| crystal | space group | functional | ΔEf [eV per atom] |
|---|---|---|---|
| Pt5Sn | R32 | r²SCAN | -0.19 |
| tetragonal Y2NiRh3Ge4 | #115 | r²SCAN | -0.88 |
| orthorhombic BaTmAuTe3 | #63 | r²SCAN+rVV10 | -1.42 |
| trigonal Hg3CrSe2F6 | #164 | r²SCAN+U+rVV10 | -1.64 |